{"compound": "Tl3BS3", "space_group": "P21/m", "method": "r²SCAN", "highest polar longitudinal frequency [cm-1]": 837}